DFT results

Calculations on the product complex (PC) of the gas-phase ligand-exchange reaction IrF6 + Al(N(CH3)2)3 ⟶ Ir(N(CH3)2)F5 + Al(N(CH3)2)2F (spin-3/2 state) with r²SCAN-D4//ωB97X-D3(BJ) (remark: not checked against measurements; spin-contaminated; strong spin-orbit coupling is left out) yield a ΔH(298 K) relative to separated reactants of -544.2 kJ mol⁻¹.